{"formula": "Sc6RhTe2", "sg": "P31m", "case": "neutral Rh-on-Sc antisite (14-fold site), 27-atom cell", "xc": "r2SCAN meta-GGA", "D(E) averaged from about 0.4 eV below to about 0.4 eV above E_F [states/eV per atom]": 0.841}
{"formula": "HfRuSc4(110) slab", "sg": "P4/mmm, tetragonal", "case": "4.5 Å slab", "xc": "DFT (PBEsol)", "D(E) averaged from about 0.2 eV below to about 0.2 eV above E_F [states/eV per atom]": 1.278}
{"formula": "OTi2Zn(001) slab", "sg": "Cmcm, orthorhombic", "case": "10.3 Å slab", "xc": "SevenNet-l3i5 (machine-learned potential)", "surface energy γ [J/m²]": 0.83}
{"formula": "Cd8O3S2SeTe2", "sg": "Pmm2, orthorhombic", "xc": "SevenNet-0 (machine-learned potential)", "remark": "doubtful: it relaxed to a cell whose proportions differ from the given one's by over 8%", "bulk modulus [GPa]": 57}